{"formula": "clean 2×1-reconstructed Si(001) surface", "case": "band of the Si-H stretch of SiH bonded to two Cl and Ge (one mode per cell) at the reacting site after the step SiH2Cl2(g) → SiHCl2* + H* (at the two atoms of one dimer (bare Ge and bare Ge)), cell area 2.4 nm²", "xc": "rev-vdW-DF2", "remark": "the product may have lower forms", "harmonic frequency [1/cm]": 2124}
{"formula": "gaseous NbH3", "case": "name: niobium trihydride", "xc": "ωB97X-D3(BJ)", "remark": "a structure keeps a stray imaginary mode", "harmonic vibrational wavenumber (mode 2 of 6, in increasing order) [1/cm]": 736, "harmonic vibrational wavenumber (mode 3 of 6, in increasing order) [1/cm]": 736, "harmonic vibrational wavenumber (mode 4 of 6, in increasing order) [1/cm]": 1727, "harmonic vibrational wavenumber (mode 5 of 6, in increasing order) [1/cm]": 1727, "harmonic vibrational wavenumber (mode 6 of 6, in increasing order) [1/cm]": 1788}